Simulation summary

K2MnCl4Br2 (I4/mmm), +1.2% uniaxial strain along [001] by DFT (LDA) (remark: doubtful) -> hole effective mass mh* harmonically averaged over directions 1.189 mₑ